Ba$_{4}$CaCu$_{2}$O$_{6}$(CO$_{3}$) in Amm2, #38 by DFT-r2SCAN (remark: Its Cu is formally divalent, but has no moment here. Opposed spins weren't tried, and may lie lower and have a far wider gap, so this state and its values may be false; without LO-TO splitting) → highest phonon wavenumber at q = 0 (without LO–TO splitting) 1435 cm⁻¹